First-principles data

formula; space group; theory; remark; mixing energy relative to IrAsO4 and IrPO4 in the I41md structure [meV atom⁻¹]
orthorhombic Ir2AsPO8; Imm2; WC; doubtful: it includes the strain energy of another functional's geometry; 11.76